Calculated properties

formula & case & method & remark & result \\
\hline
H interstitial in low-density amorphous InGaZnO$_{4}$ (5.53 g/cm³) & 168-atom sample no. 8, Fermi level at the conduction band minimum, against ½H2 & DD-PBE0 & a learned potential made the glass; the activation energy is too high, to judge by measurements & formation energy of the most stable site plus percolation barrier for migration, charge +1 1.00 eV \\
hydrogen interstitial defect in amorphous In-Ga-Zn oxide of metal composition In:Ga:Zn = 2:1:2 & 161-atom sample no. 4, Fermi level at the conduction band minimum, against ½H2 & HISS & a learned potential made the glass; the activation energy is too high, to judge by measurements; corrected for the glass's own relaxation & formation energy of the most stable site plus percolation barrier for migration, charge +1 0.12 eV \\
interstitial H in amorphous In-Zn-O with an In/Zn atomic ratio of 5/1 & mean over samples, Fermi level at the conduction band minimum, against ½H2 & r²SCAN & a learned potential made the glass; the activation energy is too high, to judge by measurements & formation energy of the most stable site plus percolation barrier for migration, charge +1 -0.48 eV \\
an O vacancy in amorphous In-Ga-Zn oxide (In:Ga:Zn = 1:4:1) & 174-atom sample no. 2, Fermi level at the conduction band minimum, against ½O2 & HISS & a learned potential made the glass; not checked against measurements & formation energy of the most stable site plus percolation barrier for migration, charge +2 5.25 eV \\
oxygen vacancy (V_O) in amorphous indium gallium zinc oxide with In:Ga:Zn = 1:3:2 & 168-atom sample no. 4, Fermi level at the conduction band minimum, against ½O2 & r²SCAN & a learned potential made the glass; not checked against measurements; corrected for the glass's own relaxation & formation energy of the most stable site plus percolation barrier for migration, charge +2 3.81 eV \\
oxygen vacancy (V_O) in amorphous indium gallium zinc oxide with In:Ga:Zn = 1:2:1 & 171-atom sample no. 7, Fermi level at the conduction band minimum, against ½O2 & HSE & a learned potential made the glass; not checked against measurements & formation energy of the most stable site plus percolation barrier for migration, charge +2 4.08 eV \\
hydrogen interstitial defect in amorphous In-Ga-Zn oxide of metal composition In:Ga:Zn = 10:1:1 & 177-atom sample no. 7, Fermi level at the conduction band minimum, against ½H2 & HSE & a learned potential made the glass; the activation energy is too high, to judge by measurements & formation energy of the most stable site plus percolation barrier for migration, charge +1 -0.14 eV \\
hydrogen interstitial defect in amorphous In-Ga-Zn oxide of metal composition In:Ga:Zn = 2:3:1 & 174-atom sample no. 4, Fermi level at the conduction band minimum, against ½H2 & HSE & a learned potential made the glass; the activation energy is too high, to judge by measurements & formation energy of the most stable site plus percolation barrier for migration, charge +1 0.28 eV \\
interstitial H in amorphous Ga-Zn-O with an Ga/Zn atomic ratio of 1/2 & 156-atom sample no. 7, Fermi level at the conduction band minimum, against ½H2 & HSE06 (relaxed in HSE06) & a learned potential made the glass; the activation energy is too high, to judge by measurements & formation energy of the most stable site plus percolation barrier for migration, charge +1 0.53 eV \\
interstitial H in amorphous In-Zn oxide (In:Zn = 1:3) & 153-atom sample no. 2, Fermi level at the conduction band minimum, against ½H2 & HISS & a learned potential made the glass; the activation energy is too high, to judge by measurements & formation energy of the most stable site plus percolation barrier for migration, charge +1 0.41 eV \\
interstitial H in amorphous Ga-Zn-O with an Ga/Zn atomic ratio of 5/1 & 174-atom sample no. 6, Fermi level at the conduction band minimum, against ½H2 & HSE06 (relaxed in HSE06) & a learned potential made the glass; the activation energy is too high, to judge by measurements & formation energy of the most stable site plus percolation barrier for migration, charge +1 1.14 eV \\
hydrogen interstitial defect in amorphous In-Ga-Zn oxide of metal composition In:Ga:Zn = 3:2:1 & 174-atom sample no. 2, Fermi level at the conduction band minimum, against ½H2 & DD-PBE0 & a learned potential made the glass; the activation energy is too high, to judge by measurements & formation energy of the most stable site plus percolation barrier for migration, charge +1 0.30 eV \\
oxygen vacancy (V_O) in amorphous indium gallium zinc oxide with In:Ga:Zn = 5:1:3 & 168-atom sample no. 4, Fermi level at the conduction band minimum, against ½O2 & r²SCAN & a learned potential made the glass; not checked against measurements; corrected for the glass's own relaxation & formation energy of the most stable site plus percolation barrier for migration, charge +2 3.07 eV \\
interstitial H in amorphous In-Ga-O with an In/Ga atomic ratio of 2/1 & 180-atom sample no. 6, Fermi level at the conduction band minimum, against ½H2 & HISS & a learned potential made the glass; the activation energy is too high, to judge by measurements & formation energy of the most stable site plus percolation barrier for migration, charge +1 0.52 eV \\
interstitial H in amorphous In-Sn oxide (In:Sn = 9:1) & 153-atom sample no. 5, Fermi level at the conduction band minimum, against ½H2 & r²SCAN & a learned potential made the glass; the activation energy is too high, to judge by measurements & formation energy of the most stable site plus percolation barrier for migration, charge +1 -0.39 eV \\
vacant O site in amorphous In–Ga oxide (In:Ga = 3:1) & 180-atom sample no. 5, Fermi level at the conduction band minimum, against ½O2 & HSE & a learned potential made the glass; not checked against measurements; corrected for the glass's own relaxation & formation energy of the most stable site plus percolation barrier for migration, charge +2 2.52 eV \\